- clean Rh(111), O atom (bonded to W, and to Rh of the surface) of intact adsorbed WOCl4, adsorption density 1.01 nm⁻²: PBEsol ΔSCF on r2SCAN+rVV10 geometries (remark: not checked against measurements; partly dissociated, with a bond stretched by over 18%; at best metastable, as a reacted form is lower) BE(O 1s) + Φ(adsorbate-free surface) − BE(O 1s, O bonded to W in WOCl₄ gas) -2.87 eV
- the reaction TiO(CH3CH(CH3)O)* → Ti(CH3CH(CH3)O)* + O* on N/Ti-terminated TiN(100): rev-vdW-DF2 (remark: this method missed its lab check) forward activation barrier from the adsorbed reactant 2.77 eV
- gas-phase reaction SrCp2 + NH3 → SrCp(NH2) + CpH: transition-state theory on r2SCAN-D4//ωB97M-V (remark: not checked against measurements; the saddle lies below the separated products; the barrier from the reactants' complex may be much higher) log10 k_eff (s⁻¹) per molecule at 100 Pa co-reactant pressure and 200 °C -7.8, log10 k_eff (s⁻¹) per molecule at 100 Pa co-reactant pressure and 300 °C -4.9, log10 k_eff (s⁻¹) per molecule at 100 Pa co-reactant pressure and 400 °C -2.8
- Sn-O bond-breaking step in wet etching of a tin-oxo resist by aqueous HF (cluster model Sn(CH₃)₂(OH)-OSn(OH)₂CH₃), pathway with the entering group first bound to the metal, at 1 M etchant with 3 more explicit waters: LC-ωPBE-D3(BJ)/SMD//B3LYP-D4 (remark: this method missed its lab check; no saddle was found, so a constrained structure stands in for it; includes the metal's uptake of water; the metal may hold too few waters; forms with a further bridge, which can be much lower, were left out) Gibbs energy of the third transition state relative to the separated reactants (Sn-O forms and Sn-O breaks, 25 °C) -5.3 kJ/mol